DFT results

formula  case  theory  remark  result
otherwise clean Si(001)-(2×1) surface  reaction GeH3* → GeH2* + H* (decomposition of an adsorbed fragment; the group's H moves to a surface Si atom that is three or more bonds from its site, and its Ge atom bonds to a surface Si atom that is two bonds from its site) at the two atoms of one dimer (Si-GeH3 and Si-H), slab model with a 2.36 nm² lateral cell  RPBE//r2SCAN+rVV10  r2SCAN+rVV10 missed its lab check on barriers; a lower path may exist; its electronic state is in doubt; the path was followed in a higher electronic state  barrier height 0.91 eV; backward reaction barrier 1.35 eV
amorphous Si3N4 with 4.3 NH2 and 4.3 NH per 100 Å² of surface  reaction [C11H19O2]* + RuO4 → [C11H19O2]O2RuO2* at a full inhibitor layer of 2,2,6,6-tetramethyl-3,5-heptanedione (enol) (bound by Hthd + NH2* → C11H19O2* + NH3; 1.7 per nm²), 1.16 nm² of surface per supercell  r2SCAN+rVV10  not checked against measurements; its edge-sharing tetrahedra may be unusually reactive; its electronic state is in doubt; one patch of a glass that a learned potential made; the slab has a lower form  E_a from the adsorbed state 1.00 eV
otherwise H-covered Si(001)-2×1  reaction SiH2Cl2(g) → SiHCl2* + H* (dissociative adsorption) at the two atoms of one dimer (bare Ge and bare Ge), 2.36 nm² cell  ωB97M-V//r2SCAN+rVV10  r2SCAN+rVV10 missed its lab check on barriers  activation barrier from the adsorbed state 0.69 eV; transition state energy with respect to the isolated reactants 0.15 eV; backward reaction barrier 2.19 eV; overall kinetic barrier (largest cumulative energy climb between any state and a later one) 0.69 eV
amorphous SiO2 with 1.4 free OH per nm²  etch step (*O)3Si(OH) + HF(g) → (*O)3SiF + H2O(g) (HF replacing OH), at the Si that starts bonded to O at 1.62, O at 1.64, O at 1.64 and O at 1.66 Å, whose 1.62 Å bond breaks, 1.45 nm² cell  HSE06-D3(BJ)//r2SCAN+rVV10  r2SCAN+rVV10 missed its lab check on barriers; one patch of a glass that a learned potential made; one site of one small amorphous model; other bonds change too; the surface is metastable, as it has a lower form  energy barrier from the adsorbed reactants to the transition state 1.07 eV; barrier height relative to the separated reactants 0.70 eV; reverse barrier from the adsorbed products 1.38 eV
amorphous Al2O3 film surface with an areal OH density of 7.2/nm²  reaction Si3H8 → SiH(SiH3)2* + H*, 1.11 nm² of surface per supercell  r2SCAN+rVV10  this method missed its lab check on barriers; a higher saddle may lie on the way; includes a surface proton's move; one patch of a glass that a learned potential made; the slab has a lower form  E_a from the adsorbed state 1.48 eV